Calculated properties

According to r2SCAN meta-GGA, the (110) facet of AgAuSe (silver gold selenide) in C2/m has a surface formation energy of 0.3 J/m².
According to r2SCAN+rVV10, MgGeBr$_{4}$(100) in P2/m has a surface formation energy of 0.2 J/m².
According to r2SCAN meta-GGA, the (221) facet of Ti$_{2}$CuSi$_{2}$ (titanium copper silicide) in P4/mbm has a surface formation energy of 1.9 J/m².
At the r2SCAN meta-GGA level, the (201) facet of Mn-Sn compound Mn$_{3}$Sn$_{2}$ in Pnma shows a surface formation energy of 1.0 J/m².